Task: estimate the PBE result for Ba2 O8 Sr1 V2 [R-3m].
Answer: net magnetic moment μ 0.00 μB/atom

Q: What does r2SCAN give for Eu2 Ir2 Sn1 [Cmmm]?
A: The ρ_calc is 10.99 g/cm3, the energy relative to competing phases is 101 meV per atom, the atomization energy per atom is 4.95 eV/atom and the electronic density of states at the Fermi level N(EF) is 1.11 per eV per atom.

Task: estimate the r²SCAN+rVV10 result for Se8 Ta3 Ti3 [P-6].
Answer: net magnetic moment μ 0.00 μB/atom

Q: What does PBEsol give for Bi1 Pt1 Se1 [P2_13]?
A: The net magnetic moment μ is 0.00 μB/atom.

Task: estimate the PBE result for La2 S1 [P-3m1].
Answer: V/N 32.5 A^3/atom

Task: estimate the r2SCAN result for Hg1 Mg1 S2 [I-42d].
Answer: net magnetic moment μ 0.00 μB/atom

Task: estimate the r²SCAN+rVV10 result for Ag1 Ba1 F1 Se1 [P4/nmm].
Answer: shear modulus 26 GPa and modulus of elasticity in tension 67 GPa

Q: What does r²SCAN+U give for Ge1 Mn2 O6 [P4_2/mnm]?
A: The calculated min. direct gap is 1.09 eV.

Q: What does r²SCAN+U give for Cl6 Tc1 V1 [P-1]?
A: The maximum local magnetic moment is 2.31 Bohr magnetons, the magnetisation μ0M is 0.00 T and the energetic preference for ferromagnetism over the lowest-lying alternative ordering is -98 meV per magnetic atom.

Q: What does HSEsol give for Na2ZnSiTe4 [I-42m]?
A: The calculated min. direct gap is 1.15 eV and the ρ_calc is 4.91 g/cm3.

Task: estimate the r²SCAN+rVV10 result for Mg1 N4 V2 [P-3m1].
Answer: K0 145 GPa

Task: estimate the r²SCAN+rVV10 result for Br3 Cr1 Na4 Se2 [R-3m].
Answer: ρ_calc 3.92 g/cm3, energy relative to competing phases 30 meV per atom and atomization energy per atom 3.30 eV/atom

Task: estimate the r2SCAN result for O3 V7 [C2/m] (spin polarization neglected).
Answer: K0 243 GPa

Task: estimate the r²SCAN+U result for F11 Mn4 [P1].
Answer: maximum local magnetic moment 4.05 Bohr magnetons, magnetisation μ0M 1.04 T and energetic preference for ferromagnetism over the lowest-lying alternative ordering 3 meV per magnetic atom

Q: What does r2SCAN give for Ca1 F5 Tl1 [P4/mmm]?
A: The ρ_calc is 6.65 g/cm3, the energy relative to competing phases is 90 meV per atom and the atomization energy per atom is 4.10 eV/atom.

Q: What does r2SCAN give for Mn2 O4 Pd1 [Imma]?
A: The E_form is -1.46 eV/atom.